Simulation summary

We ran r²SCAN+rVV10 on PCl3/fluorinated m-HfO2(-111) (18.3 F nm⁻²) (adsorbed as the whole molecule, 0.76 per square nanometre) (remark: not checked against measurements; the surface is metastable, as it has a lower form) and found that its binding energy to the surface (negative if bound) is -0.56 eV. We ran r²SCAN+rVV10 on HCl adsorbed on fluorinated monoclinic ZrO2(-111), with 18.0 F per nm² (coverage 0.75 per nm², intact) (remark: the surface is metastable, as it has a lower form; a bond of the surface opens) and found that its deformation energy of the surface is 0.26 eV, its adsorbate preparation energy is 0.01 eV, its adsorbate-surface interaction energy E_int at the adsorbed geometry is -0.66 eV, its nonlocal correlation contribution to the adsorption energy (dispersion) is -0.16 eV, its ZPE change on adsorption is 0.06 eV and its ω_max of the adsorbate (harmonic) is 2687 cm^-1. When a Ga atom (neighbours O at 1.75, 1.76 and 1.79 Å; nearest metal Ga at 3.04 Å; 2.08 Å from the defect) at an O vacancy (charge +2; the missing O was bonded to 2 Ga and 1 Zn; nearest metals Zn at 1.9 Å, Ga at 2.1 Å, Ga at 2.7 Å, In at 3.6 Å and Ga at 3.8 Å) in amorphous form of InGaZnO4 is calculated with LAK on r²SCAN geometries (remark: such values missed their lab check; a learned potential made the glass; includes a lasting rearrangement of the glass), the ⁷¹Ga quadrupolar coupling constant C_Q is 66.2 MHz and the electric-field-gradient (EFG) asymmetry η is 0.20. When Ag solute in TiB2 [P6/mmm] (element-rich limits at μi = μi(pure element) or where a vacancy formation energy reaches zero, other compounds neglected) is calculated with RPBE on r²SCAN geometries (remark: the same calculation in r2SCAN missed its lab check; may not be converged with the cell's size; this route is in doubt), the equilibrium activation energy for diffusion by the Ti vacancy mechanism, relative to its most stable site (Ti-rich limit) is 10.64 eV and the equilibrium Ea for Ti-vacancy-assisted diffusion from the ground-state site, B-rich is 6.65 eV. When an O atom (bonded to 2 Ga and 1 Zn at 1.82 to 1.98 Å) in amorphous indium gallium zinc oxide with an atomic ratio of In:Ga:Zn = 2:2:1 (melt-quench model no. 4, without defects) is calculated with r²SCAN with semicore states (remark: such values missed their lab check; a learned potential made the glass), the oxygen-17 quadrupolar coupling C_Q is 5.16 MHz. We ran transition-state theory on r²SCAN+rVV10 on the reaction HfCl4 → HfCl3* + Cl* at a full inhibitor layer of benzotriazole (bound by benzotriazole → C6H5N3*; 1.9 per nm²) on pristine Ru(0001) (10 Pa gas pressure, 1.57 nm² cell) (remark: not checked against measurements; the product can fall back, so it assumes a further step that takes 1 s; with estimated vibrations) and found that its base-10 logarithm of the per-site net rate in s⁻¹ at 150 °C, assuming no competing reactions is -2.1, its base-10 logarithm of the per-site net rate in s⁻¹ at 250 °C, assuming no competing reactions is -1.6 and its base-10 logarithm of the per-site net rate in s⁻¹ at 350 °C, assuming no competing reactions is -1.2. When the gas-phase dissociative ionization e⁻ + InMe3(NHMe2) → InMe2(NHMe2) + CH3⁺ + 2 e⁻ is calculated with B2GP-PLYP-D3(BJ)//ωB97X-D3(BJ) (remark: not checked against measurements), the 0 K thermochemical limit for the reaction is 12.57 eV. We ran harmonic transition-state theory on RPBE//rev-vdW-DF2 on the elementary step HCO* + * → CO* + H* on NiSi2(111) with Si termination and found that its log10 of the rate constant of the forward reaction in s⁻¹ at 200 °C is 8.8, its log10 of the rate constant of the forward reaction in s⁻¹ at 300 °C is 9.8, its log10 of the rate constant of the forward reaction in s⁻¹ at 400 °C is 10.6 and its log10 of the reverse reaction rate per site in s⁻¹ at unit coverages and 300 °C is 9.3. When a Ga atom (bonded to 5 O; 3.82 Å from the defect) at interstitial H (charge -1; as H on metal; nearest metals Ga at 1.6 Å, Ga at 2.6 Å, Ga at 3.1 Å, Ga at 3.2 Å and Ga at 3.3 Å) in a-In-Ga-O (cation ratio In:Ga = 1:5) is calculated with r2SCAN meta-GGA (remark: not checked against measurements; a learned potential made the glass; usually not the lowest form at this charge; without the cell's charged background, about 0.2 eV higher per unit of positive charge; with the core hole its sign may differ), the initial-state Ga 1s core-level shift (CLS) from the mean Ga binding energy in the defect-free film is -0.05 eV and the initial-state Ga 1s core-level binding energy shift relative to the same atom in the defect-free structure is -0.10 eV. When the gas-phase reaction MoO(OEt)4 → MoO(OEt)3 + OEt is calculated with CCSD(T)//PBE0-D3(BJ) (remark: not checked against measurements), the bond dissociation energy at 298 K (as an enthalpy) is 285.8 kJ/mol. We ran optB88-vdW//rev-vdW-DF2 on the elementary step CH3OH* + * → CH2OH* + H* on W(110) (remark: not checked against measurements) and found that its ΔE_rxn (species adsorbed separately) is -0.48 eV. When the gas-phase dissociative ionization e⁻ + SbH(NHMe)2 → Sb(NHMe)2 + H⁺ + 2 e⁻ is calculated with r²SCAN-D4//ωB97X-D3(BJ) (remark: not checked against measurements), the 0 K thermochemical limit for the reaction is 16.24 eV.